First-principles data

Compound & Symmetry & Case & Functional & Result \\
\hline
Ru$_{4}$GeSi$_{3}$ & Pm, #6 & - & DFT-PBEsol & DOS within ~0.2 eV of E$_{F}$ 0.673 states/eV per atom \\
ZrS$_{2}$ & - & two-dimensional (2D) nanosheet & r²SCAN+rVV10 & EA 5.25 eV \\
LiMg$_{2}$ & P-3m1, #164 & ε_[11-20] = +2.25%, uniaxial & PET-OMat-S (machine-learned potential) & strain energy per atom 0.995 meV/atom; tension-positive uniaxial stress 0.584 GPa \\
IrFe$_{2}$Ni & P3m1, #156 & - & MACE-MPA-0 (machine-learned potential) & B$_{0}$ 189 GPa \\